Within PBEsol, C5Sn4 (I4/m, no. 87) is found to have a DOS within ~0.2 eV of E_F of 0.657 states/eV per atom, a G_VRH of 46.05 GPa, a Young's modulus (Voigt–Reuss–Hill average) of 121.8 GPa, an elastic stiffness constant C11 of 191.7 GPa, an elastic stiffness constant C12 of 74.31 GPa and an elastic stiffness constant C13 of 77.21 GPa. CsSbSn (R3m, no. 160) was studied in LDA (VWN) (remark: doubtful: the gap is so narrow that the bands may be inverted), where its electron effective mass m* equals 0.23 m0.